* HfPtS4 in #156: PET-OMat-S+D3(BJ) (machine-learned potential) elastic modulus C44 11.82 GPa, Poisson's ratio (Voigt–Reuss–Hill average) 0.245
* Hf4Zn3 in #191: PET-OMat-S (machine-learned potential) elastic modulus C44 41.27 GPa
* Ru in #225: DFT-PBE elastic modulus C44 245.5 GPa, Poisson's ratio (Voigt–Reuss–Hill average) 0.249, polycrystalline longitudinal elastic wave velocity vl 6.783 km/s, speed of sound (shear waves, polycrystal) 3.923 km/s, θD from the mean sound velocity 538.6 K [experiment: Ru (P63/mmc): longitudinal speed of sound 6728 m/s (polycrystal, 293 K); Ru (hcp, P63/mmc): Poisson's ratio 0.25, transverse speed of sound 3740 m/s; Ru (hexagonal, P63/mmc): Debye temperature 600 K]
* Sc2InGaS6 in R3: SevenNet-l3i5 (machine-learned potential) elastic modulus C44 18.98 GPa, Poisson's ratio (Voigt–Reuss–Hill average) 0.354, polycrystalline longitudinal elastic wave velocity vl 5.279 km/s, speed of sound (shear waves, polycrystal) 2.512 km/s, θD from the mean sound velocity 304.1 K
* GaAlSb2 in #160: SevenNet-0 (machine-learned potential) elastic modulus C44 15.67 GPa, Poisson's ratio (Voigt–Reuss–Hill average) 0.335, Vickers hardness HV from an empirical formula 2.541 GPa, polycrystalline longitudinal elastic wave velocity vl 3.804 km/s, speed of sound (shear waves, polycrystal) 1.897 km/s, θD from the mean sound velocity 203.5 K [experiment: Al0.5Ga0.5Sb (alloy, F-43m): Knoop hardness 335 kgf/mm², or 3.29 GPa (polycrystal)]
* rock-salt NbC in Fm-3m: DFT (r2SCAN) elastic modulus C44 170.9 GPa, Poisson's ratio (Voigt–Reuss–Hill average) 0.232, polycrystalline longitudinal elastic wave velocity vl 8.745 km/s, speed of sound (shear waves, polycrystal) 5.167 km/s, θD from the mean sound velocity 756.1 K [experiment: C44 150 GPa (rock salt, single crystal), Poisson's ratio 0.22 (298 K), Debye temperature 740 K (NaCl type, from elastic constants)]
* RhAl3 in #221: DFT-PBE elastic modulus C44 42.77 GPa, Poisson's ratio (Voigt–Reuss–Hill average) 0.352, polycrystalline longitudinal elastic wave velocity vl 6.146 km/s, speed of sound (shear waves, polycrystal) 2.938 km/s, θD from the mean sound velocity 403.1 K
* HfWC in #156: PET-OMAD-S (machine-learned potential) elastic modulus C44 86.95 GPa, Poisson's ratio (Voigt–Reuss–Hill average) 0.300, polycrystalline longitudinal elastic wave velocity vl 4.879 km/s, speed of sound (shear waves, polycrystal) 2.606 km/s, θD from the mean sound velocity 361.7 K
* Sc5TiN6 in #164: PET-OMat-S (machine-learned potential) elastic modulus C44 152.3 GPa, Poisson's ratio (Voigt–Reuss–Hill average) 0.191, polycrystalline longitudinal elastic wave velocity vl 9.656 km/s, speed of sound (shear waves, polycrystal) 5.970 km/s, θD from the mean sound velocity 877.4 K
* HfTa2C2Si in P3m1: PET-OMat-S (machine-learned potential) elastic modulus C44 31.04 GPa
* WNi2Al in #225: DFT (r2SCAN) elastic modulus C44 118.1 GPa, Poisson's ratio (Voigt–Reuss–Hill average) 0.383
* MgZnO2 in P-6m2: MACE-MPA-0 (machine-learned potential) elastic modulus C44 82.27 GPa